Computed values

Mn3GaN (Pm-3m), +0.8% biaxial strain in the (001) plane / DFT-r2SCAN / density of states within about 0.2 eV of the Fermi energy 0.649 states/eV per atom / spin polarization near E_F -36.76 % / highest spin magnetic moment among all atomic sites 2.916 μB [measured: unstrained Mn3GaN (cubic, Pm-3m): ordered moment 2.34 μB (for Mn, 4.2 K)]
PtCu₂NiSi₄ (Pm, #6), with the lattice vectors of PtPd₂NiSi₄ / DFT-r2SCAN / density of states within about 0.2 eV of the Fermi energy 0.304 states/eV per atom